{"formula": "Ga-doped m-ZrO₂ (P21/c), 6.25 cat% Ga, with 1.56% compensating O vacancies", "case": "Zr₃₀Ga₂O₆₃ SQS supercell, one configuration, matched to the polar phase's (111) plane at +3% biaxial strain, own lowest-energy orientation", "xc": "r²SCAN+rVV10", "Z*(Ga), mean [e]": 3.52, "Z*(Zr), mean [e]": 5.28, "Z*(O), mean [e]": -2.63}
{"formula": "Q³ α-cristobalite SiO₂(101) surface (4.9 SiOH nm⁻²)", "case": "band of the bend of OH bonded to Si (mixed with the Si-O stretch of OH bonded to Si; motion of the slab's own bonds; 4 modes per cell) at the reacting site before the step O-H* + SiMe2(NMe2)2 → O-SiMe2(NMe2)* + HNMe2, simulation cell of 1.6 nm²", "xc": "r²SCAN+rVV10", "contrib. of named motion to band [%]": 59}
{"formula": "SiC (silicon carbide)", "sg": "F-43m, No. 216", "case": "under uniaxial tension along [111], all other stress components relaxed", "xc": "r²SCAN", "ΔV/V_0 at 1% tensile strain [%]": 0.8, "ΔV/V_0 at 2.5% tensile strain [%]": 2.1, "ΔV/V_0 at 5% tensile strain [%]": 4.4, "ΔV/V_0 at 7.5% tensile strain [%]": 6.7, "ΔV/V_0 at 10% tensile strain [%]": 9.0, "ΔV/V_0 at 12.5% tensile strain [%]": 11.5}
{"formula": "N at the Σ11 symmetric tilt grain boundary of bcc Mo with boundary plane (113) and tilt axis [1-10]", "case": "lowest-energy site, one solute atom per 0.99 nm²", "xc": "r²SCAN", "solute-to-nearest-Mo distance for the N solute [Å]": 2.12, "Bader charge of the N solute [e]": -1.52, "V_Vor(N solute) [Å³]": 10.0}
{"formula": "single gas-phase pair of neutral Zn and Tl atoms", "case": "lowest-energy spin-unrestricted solution found", "xc": "scalar-relativistic ωB97M-V", "remark": "unlike r2SCAN's", "excess of α over β electrons at an interatomic distance of 1.4 Å": 1}
{"formula": "β-PtI2", "sg": "P21/c", "xc": "optB88-vdW//rev-vdW-DF2", "remark": "on a k-mesh that can miss the band edges", "calculated band gap [eV]": 1.1}
{"formula": "amorphous gallium zinc oxide with an atomic Ga:Zn ratio of 5:1", "case": "Zn atom (bonded to 4 O; 2.39 Å from the defect) at interstitial H (charge -1; as a hydroxyl; nearest metals Ga at 2.3 Å, Zn at 2.4 Å, Ga at 2.5 Å, Ga at 2.6 Å and Ga at 2.7 Å)", "xc": "r²SCAN", "remark": "such values missed their lab check; a learned potential made the glass; metals trap two of the electrons, and in HSE06 such forms are almost never as stable as charge +1; includes a lasting rearrangement of the glass", "⁶⁷Zn NMR quadrupolar coupling parameter C_Q [MHz]": 21.6, "η_Q": 0.52}
{"formula": "acidic B–O hydrolysis by H₃O⁺(aq) in borosilicate glass modeled as the BF₂–OSi(OH)₃ cluster", "case": "with 3 extra explicit water molecules and 1 M etchant, via an associative route", "xc": "LC-ωPBE-D3(BJ)/SMD//B3LYP-D4", "remark": "this method missed its lab check; rough, as its top isn't a saddle; a lower path may exist; probably too high, as the hydronium must stay beside the bond", "maximum Gibbs energy rise from the reactants or any minimum to a later transition state at 25 °C [kJ/mol]": 48.1, "log10 of the Eyring rate constant per bond (s⁻¹) at 25 °C and 1 M etchant": 4.4}
{"formula": "amorphous indium zinc oxide with an atomic In:Zn ratio of 1:3", "case": "In atom (with a share of the trapped electrons; neighbours O at 2.17, 2.18, 2.18 and 2.28 Å; nearest metal Zn at 2.86 Å; 1.93 Å from the defect) at an O vacancy (charge 0; the missing O was bonded to 2 In and 2 Zn; nearest metals Zn at 1.6 Å, Zn at 1.8 Å, In at 1.9 Å, In at 2.8 Å and Zn at 2.9 Å)", "xc": "r²SCAN", "remark": "not checked against measurements; a learned potential made the glass; with the core hole its sign may differ", "initial-state In 1s core-level shift (CLS) from the mean In binding energy in the defect-free film [eV]": 0.57, "initial-state In 1s core-level shift (CLS) from the same atom's binding energy in the pristine structure [eV]": 0.35}
{"formula": "clean Ru(0001)", "case": "band of the symmetric C-H stretch of CH3 bonded to C (one mode per cell) at the reacting site before the step Et* + H* → C2H6 (earlier: C2H6 dissociates at a bond to H), simulation cell of 1.0 nm²", "xc": "r²SCAN+rVV10", "mean internuclear distance r of the bonds taking part in the stretch [Å]": 1.095, "bond-projected interatomic force constant in Cartesian coordinates [eV/Å²]": 29.4}
{"formula": "HfZrO₄ (HZO)", "sg": "Cmmm, No. 65", "case": "H substituting for O, 4g site coordinated to 1 Hf and 2 Zr atoms, average bond length 2.10 Å, assuming pure elemental reservoirs", "xc": "rev-vdW-DF2 with HSE06 band edges", "remark": "not checked against measurements", "formation energy (E_F = E_g/2) [eV]": 4.18, "equilibrium charge state for a mid-gap Fermi level [e]": 1}
{"formula": "wurtzite AlN", "case": "(0001) film at -3% biaxial strain", "xc": "GGA-PBEsol", "remark": "not checked against measurements", "static dielectric constant perpendicular to c at fixed strain": 7.84, "ε_33^S (static)": 9.24}
{"formula": "polar o-ZrO₂ (Pca21) with 12.5% Y on the cation sublattice, 3.12% compensating vacancies on the O sublattice and sequential dopant filling of neighboring cation planes normal to the a axis", "case": "no applied stress, Zr₂₈Y₄O₆₂ model cell, single-domain crystal, axis convention: 1 the longest axis, 3 parallel to P on the fluorite-referenced branch", "xc": "GGA-PBEsol", "remark": "not checked against measurements; the polar phase is strongly distorted", "piezoelectric strain constant d33 [pm/V]": -1.2, "piezoelectric strain constant d31 [pm/V]": 0.2, "piezoelectric strain constant d32 [pm/V]": -2.0, "piezoelectric strain constant d15 [pm/V]": 1.1, "piezoelectric strain constant d24 [pm/V]": 16.7, "thin-film piezoelectric coefficient d33,f along c, substrate-clamped [pm/V]": -1.87}
{"formula": "the aqueous conversion of [Ce(C6H5O2)(H2O)7]²⁺ (capped square antiprismatic, doublet, ligand bound by 1 phenolic O and 1 phenolic OH, protonated at coordinated phenolic O) to [Ce(C6H5O2)(H2O)6]²⁺ (square antiprismatic, doublet, ligand bound by 1 phenolic O and 1 phenolic OH, protonated at coordinated phenolic O)", "case": "balanced by liquid water; ligand, in any protonation state: catecholate", "xc": "ωB97M-V/SMD//B3LYP-D4 with no outer waters", "remark": "not checked against measurements", "ΔG° at 25 °C [kJ/mol]": -4.3}
{"formula": "cubic gallium(III) arsenide", "case": "vacancy on the As sublattice paired with an interstitial H atom, charge +1, spin 1/2, about Cs symmetry, nucleus: Ga with 4 As at 2.45 to 2.46 Å, 4.08 Å from the atom with the most spin", "xc": "HSE", "remark": "this charge is never the stable one", "net spin within the atom's Voronoi cell [electrons]": 0.027, "s-orbital spin population in the atom's PAW sphere [electrons]": 0.007, "N_p↑ − N_p↓ in the atom's PAW sphere [electrons]": 0.013, "d-orbital spin population in the atom's PAW sphere [electrons]": 0.003}
{"formula": "amorphous indium gallium oxide with an atomic In:Ga ratio of 3:1", "case": "Ga atom (bonded to 5 O; 3.02 Å from the defect) at interstitial H (charge -1; as H on metal; nearest metals In at 1.8 Å, In at 1.9 Å, Ga at 2.8 Å, Ga at 3.0 Å and Ga at 3.7 Å)", "xc": "r²SCAN", "remark": "not checked against measurements; a learned potential made the glass; usually not the lowest form at this charge; without the cell's charged background, about 0.2 eV higher per unit of positive charge; with the core hole its sign may differ", "initial-state Ga 1s core-level shift (CLS) from the mean Ga binding energy in the defect-free film [eV]": -0.13, "initial-state Ga 1s core-level shift (CLS) from the same atom's binding energy in the pristine structure [eV]": 0.10}